Calculated properties

Task: estimate the PBE result for an Al3PAs2(11-20) slab [#156] (d_slab = 8.0 Å).
Answer: IP 5.47 eV